Simulation summary

We ran HSE on neutral antisite lanthanum on the strontium sublattice (La_Sr) in SrLa₂InN (P4/mmm, No. 123) (30 atoms/cell) and found that its density of states within about 0.4 eV of the Fermi level is 0.351 states/eV per atom.